orthorhombic Bi<sub>2</sub>O<sub>2</sub>(SeO<sub>4</sub>) in #68, La<sub>Bi</sub> center, equilibrated with the crystal's decomposition phases; r2SCAN with HSE06 band edges; ΔE<sub>f</sub>(q = 0) with the Fermi energy at the VBM 0.15 eV
SnTcF6 in R-3; r2SCAN with spin–orbit coupling; magnetocrystalline anisotropy K -0.33 MJ/m³; magnetocrystalline anisotropy (MCA) -0.27 meV per magnetic atom
YNi<sub>2</sub>(100)/thallium indium diselenide (110) interface; r2SCAN+rVV10 with HSE06 band edges (remark: this method failed a lab check: a barrier's change between two metals on one substrate); n-type Schottky barrier -0.07 eV
tetragonal Ra<sub>3</sub>Yb<sub>2</sub>O<sub>5</sub>Te in #123; r²SCAN; ytterbium 5d occupation number per atom 1.5; Yb 5d-band center vs. VBM (occupied states) -3.47 eV; ytterbium 4f occupation number per atom 13.1; Yb 4f-band center vs. VBM (occupied states) -1.98 eV; oxygen 2p occupation number per atom 5.1; O 2p-band center vs. VBM (occupied states) -2.61 eV
monoclinic KEr(SO<sub>4</sub>)<sub>2</sub> in #14, at a temperature of 300 K; r²SCAN; lattice contribution to the thermal conductivity parallel to a 1.3 W/(m·K); phonon thermal conductivity along b 0.87 W/(m·K); phonon thermal conductivity parallel to c 1.0 W/(m·K)
monoclinic LuBiO<sub>3</sub> in #15, p-type conduction; r2SCAN with spin–orbit coupling (remark: The holes are so heavy that they may hop rather than move in bands, which the calculation assumes); maximum power factor per unit relaxation time (PF/τ) at 300 K 12 ×10¹⁰ W/(m K² s); maximum power factor per unit relaxation time (PF/τ) at 600 K 13 ×10¹⁰ W/(m K² s); maximum power factor per unit relaxation time (PF/τ) at 900 K 12 ×10¹⁰ W/(m K² s)
trigonal Sn<sub>2</sub>Sb<sub>2</sub>Te<sub>4</sub>S in #164; HSE06 with spin–orbit coupling; 300 K thermoelectric power (TEP) without doping -3 uV/K; 600 K thermoelectric power (TEP) without doping 19 uV/K; 900 K thermoelectric power (TEP) without doping 25 uV/K
monolayer molybdenum diselenide channel with an amorphous Al<sub>0.9</sub>Mg<sub>0.1</sub>O<sub>1.45</sub> dielectric; r²SCAN (remark: a learned potential made the glass; this method failed its lab check); dielectric film density 3.007 g cm⁻³; optical dielectric constant of the insulator 2.719
orthorhombic ZrBrCl<sub>2</sub> in #38; r2SCAN+rVV10 shifted to the HSE06 gap; refractive index at 589 nm 1.54
tetragonal ordered Zr<sub>0.8</sub>Ti<sub>0.2</sub>Fe in #123; r²SCAN; Curie transition temperature 859 K; magnetic transition temperature (MFA) 1280 K; paramagnetic Curie temperature θ<sub>p</sub> 1130 K; magnon energy bandwidth 575 meV
orthorhombic BaSbO(BO<sub>3</sub>) in #62, Ba<sub>Sb</sub> center; r2SCAN with HSE06 band edges; ZPL of the conduction-band-to-defect transition (initial charge state 0) 3.63 eV; Franck-Condon shift d<sub>FC</sub> for capture of an electron by a center of charge 0 1.12 eV; mean phonon energy ħω for electron capture at q = 0 39 meV; lower limit on the Huang–Rhys factor for electron capture by a center of charge 0 28.8; classical nonradiative multiphonon (NMP) barrier for electron capture in charge state 0 1.41 eV; emission peak energy for radiative electron capture in charge state 0 2.51 eV
monoclinic BaHf<sub>2</sub>O<sub>5</sub> in #12, Mn<sub>Hf</sub> center, 4i site at (0.46, 0, 0.29); r2SCAN with HSE06 band edges (remark: further charges may be stable); (2+/+) charge transition level above the VBM 0.57 eV; (2+/+) charge transition level below the CBM 4.54 eV; (+/0) charge transition level above the VBM 1.02 eV; donor ionization energy (+/0) 4.09 eV; acceptor ionization energy (0/−) 2.12 eV; (0/−) charge transition level below the CBM 2.99 eV
tsumoite (BiTe), electron carriers; r2SCAN with spin–orbit coupling (remark: The undoped crystal's own electrons and holes change the coefficient by 10 μV/K or more up to 10²⁰ per cm³ at 300 K, up to 10²⁰ at 600 K and up to 10²⁰ at 900 K, and the second set's often at heavier doping and lower temperature too. Those values, of which some even have their sign reversed, hang on the overlap, and on giving electrons and holes the same relaxation time. r2SCAN can close a real gap. HSE06 gives these bands no gap); thermoelectric power at 300 K and a carrier density of 1e+18 cm⁻³ 54 uV/K; thermoelectric power at 300 K and a carrier density of 1e+19 cm⁻³ 46 uV/K; thermoelectric power at 300 K and a carrier density of 1e+20 cm⁻³ -50 uV/K; thermoelectric power at 300 K and a carrier density of 1e+21 cm⁻³ -32 uV/K
gallium nitride (000-1)–Ag<sub>3</sub>In interface; r2SCAN with HSE06 band edges (remark: this method failed its lab check); n-type Schottky barrier 1.61 eV; p-type Schottky barrier 1.54 eV
ZrTiO4 in P2/c, Fe on Zr's site; r2SCAN with HSE06 band edges (remark: further charges may be stable); ZPL of the conduction-band-to-defect transition (initial charge state +3) 3.19 eV; Franck-Condon shift d<sub>FC</sub> for capture of an electron by a center of charge +3 0.68 eV; mean phonon energy ħω for electron capture at q = +3 67 meV; classical nonradiative multiphonon (NMP) barrier for electron capture in charge state +3 2.31 eV; emission peak energy for radiative electron capture in charge state +3 2.51 eV; emission linewidth at 300 K for electron capture by the +3 charge state 0.54 eV
Bi(0001) on WO2(100) (tugarinovite structure); r2SCAN+rVV10; ideal work of separation (W<sub>sep</sub>) 0.60 J/m2; work of adhesion (capped at twice the metal surface energy) 0.46 J/m2; Young–Dupré contact angle 0 degrees
tetragonal AgMgAsO<sub>4</sub> in #82; r²SCAN; Ag root mean square displacement (1D RMSD) at 298 K 0.146 Å; Mg root mean square displacement (1D RMSD) at 298 K 0.105 Å; As root mean square displacement (1D RMSD) at 298 K 0.098 Å; O root mean square displacement (1D RMSD) at 298 K 0.125 Å
orthorhombic Ag<sub>2</sub>HgSnSe<sub>2</sub>S<sub>2</sub> in #42; HSE06 with spin–orbit coupling; c-axis electrical conductivity per relaxation time σ/τ of the undoped material at 300 K 1e-05 ×10¹⁸ per Ω m s; c-axis electrical conductivity per relaxation time σ/τ of the undoped material at 600 K 0.010 ×10¹⁸ per Ω m s; c-axis electrical conductivity per relaxation time σ/τ of the undoped material at 900 K 0.14 ×10¹⁸ per Ω m s
trigonal SrHgNiF<sub>6</sub> in #163; r2SCAN+U; principal component of the electric field gradient at the mercury site 12.3 ×10²¹ V/m²; quadrupole asymmetry parameter for mercury 0.00
orthorhombic SrFe<sub>2</sub>In<sub>3</sub> in #63; r²SCAN; average Bader volume of Sr 22.0 Å³; average Bader volume of Fe 17.4 Å³; average Bader volume of In 26.7 Å³
Ba3LaO4 in Pmn21; HSE; theoretical band-gap energy 0.57 eV
trigonal SrAs<sub>2</sub>O<sub>6</sub> in #162, p-type conduction; HSE06 with spin–orbit coupling (remark: The holes are so heavy that they may hop rather than move in bands, which the calculation assumes); thermoelectric power at 600 K and a carrier density of 1e+18 cm⁻³ 887 uV/K; thermoelectric power at 600 K and a carrier density of 1e+19 cm⁻³ 689 uV/K; thermoelectric power at 600 K and a carrier density of 1e+20 cm⁻³ 491 uV/K; thermoelectric power at 600 K and a carrier density of 1e+21 cm⁻³ 292 uV/K
tetragonal LaAuGa<sub>3</sub> in #119; r²SCAN; principal component of the electric field gradient at the gold site -18.2 ×10²¹ V/m²; quadrupole asymmetry parameter for gold 0.00
gold(I) iodide (001)/silica(001) (P4<sub>1</sub>2<sub>1</sub>2) heterojunction; r2SCAN+rVV10 with HSE06 band edges (remark: this method missed its lab check); hole barrier from AuI into SiO<sub>2</sub> 3.54 eV; electron barrier from SiO<sub>2</sub> into AuI -1.93 eV
orthorhombic ErCuS<sub>2</sub> in #62; GW (G0W0 from r2SCAN) (remark: 4f levels left out); theoretical band-gap energy 2.92 eV
La12Co6Bi in Im-3; r²SCAN; paramagnetic Curie temperature θ<sub>p</sub> 124 K
Nb4MnPt5 in P4/mmm; r2SCAN with spin–orbit coupling; local orbital moment on Mn for spin quantisation along the c axis 0.023 Bohr magnetons; Mn orbital magnetic moment (spin quantization axis along a) 0.022 Bohr magnetons
rhombohedral LaAlO<sub>3</sub> in #167, V<sub>Al</sub>–Mg<sub>Al</sub> center; HSE (remark: the host may rearrange around Mg_Al–v_Al(+2); a level of Mg_Al–v_Al may be missing; shallow levels aren't counted); highest stable q 2 e
monoclinic AuRhF<sub>6</sub> in #12; r2SCAN+rVV10 shifted to the HSE06 gap; refractive index at 589 nm 0.83
SrCuSb2 in P4/nmm; r2SCAN+rVV10; luminous transmittance of a 10 nm thick film 59 %
monoclinic La<sub>4</sub>Ir<sub>2</sub>Cu in #12, 193Ir Mössbauer spectrum; r²SCAN; ΔE<sub>Q</sub>(Ir) -4.94 mm/s; principal component of the electric field gradient at the iridium site -31.8 ×10²¹ V/m²; quadrupole asymmetry parameter for iridium 0.23
orthorhombic ordered MgTe<sub>0.75</sub>S<sub>0.25</sub> in #31; r2SCAN and r2SCAN+rVV10; largest electro-optic tensor element r<sub>ij</sub> 0.45 pm/V; largest product of the cubed refractive index and the Pockels coefficient 4.74 pm/V